Computed values

rev-vdW-DF2 run on WO2F2 (space group Pmc21), +2% isotropic strain within the (100) plane finished: out-of-plane strain ε⊥ for the (100) orientation = -0.621 %
PBE run on ordered Ba0.5Sr0.5HfO3 (space group Pmm2), +3% isotropic strain within the (100) plane finished: out-of-plane strain ε⊥ for the (100) orientation = -1.420 %
r2SCAN run on SnMnCu2 (space group Cmcm), -2.25% isotropic strain within the (100) plane finished: out-of-plane strain ε⊥ for the (100) orientation = 2.353 %
PBEsol run on ScAlN2 (space group Pna21), -0.75% biaxial strain in the (100) plane finished: out-of-plane strain ε⊥ for the (100) orientation = 0.916 %
PBE run on Pd3HgCd3Sn (space group Pm), +2% biaxial strain in the (100) plane finished: out-of-plane strain ε⊥ for the (100) orientation = -1.522 %
PBE run on Cu3Au7 (space group C2), +1.5% isotropic strain within the (100) plane finished: out-of-plane strain ε⊥ for the (100) orientation = -2.236 %